Computed values

Calculations on an intermediate in the gas-phase ligand-exchange reaction Ni(CH$_2$CHCH$_2$)$_2$ + Al(CH$_3$)$_3$ → Ni(CH$_2$CHCH$_2$)(CH$_3$) + Al(CH$_2$CHCH$_2$)(CH$_3$)$_2$ (singlet, with both the old and the new bonds) with r²SCAN-D4//ωB97X-D3(BJ) (remark: not checked against measurements) yield an enthalpy relative to the separated reactants at 298 K of -35.4 kJ/mol.
Calculations on the pre-reaction adduct for gas-phase formation of MoH(O)F$_3$ and SiF(NH$_2$)$_3$ from MoOF$_4$ and SiH(NH$_2$)$_3$ (singlet; second reactant: a molecular model of a hydride on nitride; surface modeled: silicon nitride) with r²SCAN-D4//ωB97X-D3(BJ) (remark: not checked against measurements) yield an enthalpy relative to the separated reactants at 298 K of -90.1 kJ/mol.
With PW6B95-D3(BJ)//ωB97X-D3(BJ), we obtain for the reactant complex of the gas-phase protolysis Ni(acac)2 + N2H4 → Ni(NH2NH)(acac) + Hacac (triplet; Hacac: acetylacetone (enol), acac: acetylacetonate) (remark: not checked against measurements; a ground state's spin is unsure) an enthalpy relative to the separated reactants at 298 K of -78.6 kJ/mol.
With PBE0-D3(BJ)//ωB97X-D3(BJ), we obtain for an intermediate of the gas-phase ligand exchange Nb((CH3)3CN)(N(CH3)2)3 + BH3 → NbH((CH3)3CN)(N(CH3)2)2 + BH2N(CH3)2 (singlet, with both the old and the new bonds) (remark: not checked against measurements) an enthalpy relative to the separated reactants at 298 K of -204.5 kJ/mol.
Calculations on the reactant adduct in the vapor-phase ligand-exchange step GaF$_3$ + Zn(C$_2$H$_5$)$_2$ → Ga(C$_2$H$_5$)F$_2$ + Zn(C$_2$H$_5$)F (singlet) with r²SCAN-D4//ωB97X-D3(BJ) (remark: not checked against measurements) yield an enthalpy relative to the separated reactants at 298 K of -59.3 kJ/mol.
Calculations on the product complex of the gas-phase ligand exchange MoOCl3 + AlH3 → MoH(O)Cl2 + AlH2Cl (doublet) with PBE0-D3(BJ)//ωB97X-D3(BJ) (remark: not checked against measurements) yield an enthalpy relative to the separated reactants at 298 K of -208.2 kJ/mol.
Calculations on the product complex for the gas-phase ligand-exchange reaction Al(CH$_3$)$_2$Cl + Si$_2$H$_6$ → AlH(CH$_3$)$_2$ + SiH$_3$SiH$_2$Cl (singlet) with PW6B95-D3(BJ)//ωB97X-D3(BJ) (remark: not checked against measurements) yield an enthalpy relative to the separated reactants at 298 K of 46.0 kJ/mol.
With ωB97M-V//ωB97X-D3(BJ), we obtain for the reactant complex of the gas-phase oxidative addition Rh(acac) + HCl → RhH(acac)Cl (triplet; acac: acetylacetonate) (remark: not checked against measurements; a ground state's spin is unsure) an enthalpy relative to the separated reactants at 298 K of -56.5 kJ/mol.
With r²SCAN-D4//ωB97X-D3(BJ), we obtain for the product complex of the gas-phase reaction C6H5NH2 + Si(OH)3(Si(OH)3) → SiH(OH)3 + Si(OH)3(NHC6H5) (singlet; second reactant: a molecular model of an oxygen vacancy, which is an Si-Si bond; surface modeled: silica) (remark: not checked against measurements) an enthalpy relative to the separated reactants at 298 K of -144.2 kJ/mol.
With r²SCAN-D4//ωB97X-D3(BJ), we obtain for the product complex of the gas-phase abstraction SiH3N(CH3)2 + O → SiH2N(CH3)2 + OH (triplet) (remark: not checked against measurements) an enthalpy relative to the separated reactants at 298 K of -100.3 kJ/mol.
With PBE0-D3(BJ)//ωB97X-D3(BJ), we obtain for an intermediate of the gas-phase ligand exchange Al(CH3)2Cl + AlCl3 → Al(CH3)Cl2 + Al(CH3)Cl2 (singlet, with both the old and the new bonds) (remark: not checked against measurements) an enthalpy relative to the separated reactants at 298 K of -114.1 kJ/mol.
With r²SCAN-D4//ωB97X-D3(BJ), we obtain for the reactant complex of the gas-phase ligand exchange MoCp2Cl2 + AlH3 → MoHCp2Cl + AlH2Cl (singlet) (remark: not checked against measurements) an enthalpy relative to the separated reactants at 298 K of -109.8 kJ/mol.